Calculated properties

Calculations on Y₅AsS₄ (Immm) with r2SCAN yield an ω_log (r2SCAN) of 15.5 meV, a London magnetic penetration depth of the defect-free crystal from r2SCAN of 43 nm, a clean-limit coherence length (r2SCAN) of 363 nm, a Fermi-surface variation of the superconducting energy gap Δ calculated with r2SCAN of 69 % and a λep⟨(ħω)²⟩ with the r²SCAN functional of 198 meV². Calculations on Mo₂Ga₂C (molybdenum gallium carbide) (P6₃/mmc) with r2SCAN yield an ω_log (r2SCAN) of 23.3 meV and a λep⟨(ħω)²⟩ with the r²SCAN functional of 403 meV². Calculations on the Ba-Au-In compound Ba₂AuIn₅ (Amm2) with r2SCAN yield an ω_log (r2SCAN) of 6.8 meV, a London magnetic penetration depth of the defect-free crystal from r2SCAN of 69 nm, a clean-limit coherence length (r2SCAN) of 1153 nm, a λep⟨(ħω)²⟩ with the r²SCAN functional of 38 meV² and a pair-breaking current density in the absence of defects of 1.85 MA/cm². Calculations on the Cu-Zn-Ga compound Cu₃Zn₄Ga (P6̄m2) with r2SCAN yield an ω_log (r2SCAN) of 15.2 meV and a twice the first moment of the Eliashberg function α²F(ω) of 84 meV². Calculations on the Ag-Zn-Al compound Ag₄Zn₃Al₂ (P1̄) with r2SCAN yield an ω_log (r2SCAN) of 14.2 meV and a λep⟨(ħω)²⟩ with the r²SCAN functional of 96 meV². Calculations on ThNbC2 (R-3m) with r2SCAN yield an ω_log (r2SCAN) of 22.1 meV, a London magnetic penetration depth of the defect-free crystal from r2SCAN of 54 nm, a clean-limit coherence length (r2SCAN) of 50 nm, a Fermi-surface variation of the superconducting energy gap Δ calculated with r2SCAN of 29 %, a λep⟨(ħω)²⟩ with the r²SCAN functional of 1036 meV² and a thermodynamic critical magnetic field at 0 K of 94 mT. With r2SCAN, we obtain for ZrAs (Fm-3m) an ω_log (r2SCAN) of 12.5 meV, a London magnetic penetration depth of the defect-free crystal from r2SCAN of 45 nm, a clean-limit coherence length (r2SCAN) of 72 nm, a Fermi-surface variation of the superconducting energy gap Δ calculated with r2SCAN of 68 % and a λep⟨(ħω)²⟩ with the r²SCAN functional of 196 meV². With r2SCAN, we obtain for V₂RhC (vanadium rhodium carbide) (P6₃/mmc) an ω_log (r2SCAN) of 26.6 meV, a London magnetic penetration depth of the defect-free crystal from r2SCAN of 53 nm, a clean-limit coherence length (r2SCAN) of 333 nm, a Fermi-surface variation of the superconducting energy gap Δ calculated with r2SCAN of 58 % and a λep⟨(ħω)²⟩ with the r²SCAN functional of 544 meV². With r2SCAN, we obtain for the La-Pt-Cu-Sn compound LaPtCuSn₂ (P2₁/m) an ω_log (r2SCAN) of 9.0 meV, a London magnetic penetration depth of the defect-free crystal from r2SCAN of 48 nm, a clean-limit coherence length (r2SCAN) of 1507 nm and a λep⟨(ħω)²⟩ with the r²SCAN functional of 63 meV². With r2SCAN, we obtain for Ba2In7Ge (P4mm) an ω_log (r2SCAN) of 6.7 meV, a London magnetic penetration depth of the defect-free crystal from r2SCAN of 62 nm, a clean-limit coherence length (r2SCAN) of 1112 nm and a λep⟨(ħω)²⟩ with the r²SCAN functional of 49 meV². With r2SCAN, we obtain for CaNiBN (P4/nmm) an ω_log (r2SCAN) of 37.3 meV, a London magnetic penetration depth of the defect-free crystal from r2SCAN of 96 nm, a clean-limit coherence length (r2SCAN) of 1471 nm and a λep⟨(ħω)²⟩ with the r²SCAN functional of 930 meV². Calculations on ScTi₂N₃ (scandium titanium nitride) (P3̄m1) with r2SCAN yield an ω_log (r2SCAN) of 34.4 meV, a London magnetic penetration depth of the defect-free crystal from r2SCAN of 48 nm, a clean-limit coherence length (r2SCAN) of 101 nm, a Fermi-surface variation of the superconducting energy gap Δ calculated with r2SCAN of 40 %, a λep⟨(ħω)²⟩ with the r²SCAN functional of 1081 meV² and a thermodynamic critical magnetic field at 0 K of 52 mT.